DFT results

| formula | space group | system | method | remark | result |
|---|---|---|---|---|---|
| zircon-type hafnium orthosilicate | - | hafnium vacancy (V_{Hf}), charge +2, spin 1, about C2 symmetry, nucleus: Si with 4 O at 1.57 to 1.72 Å, 3.37 Å from the atom with the most spin, mean of 2 alike | HSE06 | the state is in doubt | net unpaired spin inside the atomic Voronoi polyhedron 0.000 electrons |
| an isolated pair of neutral Mn and Nb atoms | - | lowest electronic state found, classical scattering by the repulsive part of the potential, by centre-of-mass energy | scalar-relativistic PBE0 | not checked against measurements | cross section for momentum transfer at an energy of 100 eV 3.48 Å²; cross section for momentum transfer at an energy of 300 eV 2.30 Å²; cross section for momentum transfer at an energy of 1000 eV 1.34 Å²; cross section for momentum transfer at an energy of 3000 eV 0.695 Å² |
| CH2CC adsorbed on Si-terminated C49-TiSi2(021) (axes a < c < b) | - | - | RPBE//rev-vdW-DF2 | the same calculation in rev-vdW-DF2 missed its lab check | E_f (vs. CH4(g), H2(g)) 4.68 eV |
| hydroxylated (-111) surface of monoclinic HfO2 with 2.3 terminal OH/nm² and 2.3 bridging OH/nm² | - | band of the bend of OH bonded to Hf (mixed with the bend of OH bonded to two Hf; the lower in wavenumber of 2 such; one mode per cell) at the reacting site after the step O-H* + HfI4 → O-HfI3* + HI, 1.3 nm² surface cell | r²SCAN+rVV10 | the product may have lower forms | contribution of the assigned motion to the band 63 % |
| gaseous Mo(CO)3(NH3) | - | name: amminetricarbonylmolybdenum | ωB97M-V without VV10//ωB97X-D3(BJ) | not checked against measurements | mean static electronic polarisability 14.9 Å^3 |
| clean (110) surface of tungsten | - | reaction Mo(MeCp)(CO)2(NO) → Mo(MeCp)(CO)(NO)* + CO* (Mo(MeCp)(CO)2(NO) = dicarbonyl(methylcyclopentadienyl)(nitrosyl)molybdenum) at a full inhibitor layer of acetic acid (bound by AcOH → C2H3O2* + ½ H2; 7.4 per nm²), surface cell area 1.48 nm² | optB88-vdW//r²SCAN+rVV10 | not checked against measurements; a product has no bond to the surface, and might desorb; the inhibitors move aside, over an unknown barrier | energy of the adsorbed products relative to the separated reactants 1.21 eV |
| bixbyite indium sesquioxide | Ia-3 | vacancy-beryllium pair (V_{In}–Be_{In}), at the energy minimum of the migration path | r2SCAN | the pair may not be bound; a rival form or path lies close; an unsure charge correction; not checked against measurements | ΔV_rel (q = -4, EF = EV) 4.8 Å^3; relaxation volume at charge -4, Fermi level at the bottom of the conduction band -16.8 Å^3 |
| clean TiN(100) surface | - | reaction [C2F3O2]* + Ru(tmm)(CO)3 → [C2F3O2]Ru(tmm)(CO)2* + CO (Ru(tmm)(CO)3 = tricarbonyl(trimethylenemethane)ruthenium) at a full inhibitor layer of CF3COOH (bound by CF3COOH → C2O2F3* + ½ H2; 5.6 per nm²), less one molecule per cell,, surface cell area 1.78 nm² | r²SCAN+rVV10 | not checked against measurements; from a constrained structure, not a true saddle | transition-state energy relative to the separated reactants 4.52 eV |
| polar orthorhombic (Pca21) Hf0.5Zr0.5O2 with Mg on 3.12% of the cation sites and compensating vacancies on 1.56% of the O sites | - | (001) film, -2% biaxial strain, one Zr16Hf15MgO63 SQS, lowest-barrier unconstrained switching path found, 32 f.u. | PBEsol | not checked against measurements; the path passes a structure below both polar states | activation barrier for ferroelectric switching 28.3 meV per formula unit |
| Al2O3(0001) (α phase, clean surface) | - | ordered monolayer of the phosphonic acid C4H11O3P (R-PO(OH)2 → RPO3H* + H*, R = butyl, H* on a surface anion), 2.56 × 10¹⁴ molecules/cm², 1 per cell | rev-vdW-DF2 | protons moved, so the layer isn't quite the equation's product; includes a rearrangement of the surface | number of gauche torsions along the tails, Ng 0 per cell; mean number of adsorbate–substrate bonds 3 per molecule; bond length ⟨r(O_mol–Al_surf)⟩ 1.82 Å |
| reaction Mo((CH3)3CN)2(N(CH3)2)2* → Mo(CH3C(CH2)(CH3)N)((CH3)3CN)(N(CH3)2)2* + H* on Mo(321) precovered with 5.4 Al per nm² | - | supercell area of 1.67 nm² | rev-vdW-DF2 | - | transition-state C–H bond length for the bond being broken 1.55 Å; absolute value of the transition-state imaginary frequency, frozen slab 964 1/cm; net Bader charge of the adsorbate at the transition state -2.19 e; ΔE_ZPE‡ for the forward reaction -0.26 eV |
| gaseous AlMeI | - | name: iodo(methyl)aluminium | ωB97M-V//ωB97X-D3(BJ) | - | AIE 6.61 eV |
| the gas-phase dissociative electron attachment e⁻ + TiI2 → TiI⁻ + I | - | - | ωB97M-V//ωB97X-D3(BJ) | not checked against measurements | thermodynamic energy threshold E_thr at 0 K 2.21 eV |
| pristine rhodium (111) substrate | - | C atom (in CHO2; bonded to 2 O, and to Rh of the surface) of reacted HCOOH (split into CHO2 (on Rh) and H (on Rh)), at a coverage of 1.01/nm² | PBEsol ΔSCF on r²SCAN+rVV10 geometries | not checked against measurements; other products may be lower | EB(C 1s) + φ(adsorbate-free surface) − EB(C 1s of gaseous HCOOH, site bonded to H and 2 O) -3.43 eV |
| clean (0001) surface of cobalt | - | bis(cyclopentadienyl)cobalt adsorbed on a full inhibitor layer of bis(dimethylamino)dimethylsilane (bound by SiMe2(NMe2)2 → SiC6H17N2* + ½ H2; 0.7 per nm²), surface cell area 1.47 nm² | transition-state theory on optB88-vdW//r²SCAN+rVV10 | not checked against measurements; with estimated vibrations | Arrhenius parameter Ea of molecular desorption at 250 °C 1.07 eV; log10 of the rate coefficient for molecular desorption in s⁻¹ at 150 °C 3.7; log10 of the rate coefficient for molecular desorption in s⁻¹ at 250 °C 6.1; log10 of the rate coefficient for molecular desorption in s⁻¹ at 350 °C 7.8 |
| an O vacancy in amorphous InGaZnO4 | - | mean over 8 sites with 1 In + 1 Ga + 1 Zn around the O site, Fermi level at the conduction band minimum, against ½O2 | HSE06 | a learned potential made the glass; not checked against measurements | E_form, charge state +2 3.19 eV |
| water-induced Sn–N bond breaking at an oxidized tin nitride surface under aqueous conditions (cluster model: Sn(OH)3-NHSn(OH)3) | - | hydrolysis pathway, in pure water, 3 extra water molecules treated explicitly | r²SCAN-D4/SMD//B3LYP-D4 | this method missed its lab check; includes the metal's uptake of water; the metal may hold too few waters; forms with a further bridge, which can be much lower, were left out | free energy of the pre-reaction complex with respect to the isolated reactants at 25 °C -109.7 kJ/mol; transition-state Gibbs energy with respect to the separated reactants (Sn–N scission, 25 °C) -54.2 kJ/mol; ΔG of the product complex vs. separated reactants (25 °C) -110.9 kJ/mol |
| CH2C(O)CHC(CH2)O adsorbed on Ru(10-15) | - | - | r²SCAN+rVV10//rev-vdW-DF2 | the same calculation in rev-vdW-DF2 missed its lab check | formation energy taking CH4(g), H2O(g) and H2(g) as reference states 3.55 eV |
| 4H-SiC | P63mc | Mg on Si's site next to N on C's site, 4H polytype, charge -1, Cs symmetry, local vibrational mode: the highest of 2, in a phonon gap | r2SCAN | its lab check passed, but had no case like this | ω_harm 715 1/cm; harmonic wavenumber after ¹⁴N → ¹⁵N isotopic substitution at the defect N atom 701 1/cm |
| trimolybdenum silicide (Mo3Si) | Pm-3n | cobalt substitutional on molybdenum (Co_{Mo}) | RPBE + defect scattering theory | not checked against measurements; it's magnetic in only some functionals | residual resistivity per atomic percent in the dilute limit 19.6 μΩ cm per at.% |
| the reaction Ni(iPr-amd)* + H* → Ni* + HiPr-amd* on Si-terminated NiSi2(111) | - | HiPr-amd: N,N'-diisopropylacetamidine, iPr-amd: N,N'-diisopropylacetamidinate | harmonic transition-state theory on rev-vdW-DF2 | this method missed its lab check on barriers; a much lower path may exist | log₁₀(k1/s⁻¹), forward step, per site with θ = 1 for each adsorbed reactant, T = 200 °C -3.6; log₁₀(k1/s⁻¹), forward step, per site with θ = 1 for each adsorbed reactant, T = 300 °C -0.7; log₁₀(k1/s⁻¹), forward step, per site with θ = 1 for each adsorbed reactant, T = 400 °C 1.4; log10 kb (s⁻¹ per site, unit coverages) at 300 °C 6.0 |
| Ce-alloyed polar Pca2₁ HfO2 with Ce on 6.25% of cation sites | - | (111) film, +1% biaxial strain, one Hf30Ce2O64 SQS | r²SCAN+rVV10 | - | mean net Bader charge of Ce 2.41 e; mean net Bader charge of Hf 2.73 e; mean net Bader charge of O -1.36 e |
| a (100) superlattice of anatase TiO2 and ZrO2 | - | 2 and 1 cation planes in turn, stress-free, space group C2/m, the ideal anatase cell's axes, single domain at 0 K and fixed strain | r²SCAN+rVV10 with PBEsol's Born charges and ε∞ | this method missed its lab check | mean static dielectric constant ε0 56.4; zero-frequency relative permittivity along the layer normal 55.5; static dielectric constant along a 55.5; static κ along the b axis 88.1; c-axis static dielectric constant 25.7 |
| c-ZrO2 (100) slab in vacuum (Fm-3m, 6 cation layers) | - | pristine surface, fixed symmetry | r²SCAN+rVV10 | not checked against measurements; keeps its phase only while its symmetry is held | mean QTAIM charge of the cations in cation plane 1 from the surface (top and bottom averaged) 2.57 e; mean QTAIM charge of the cations in cation plane 2 from the surface (top and bottom averaged) 2.70 e; mean QTAIM charge of the cations in cation plane 3 from the surface (top and bottom averaged) 2.71 e |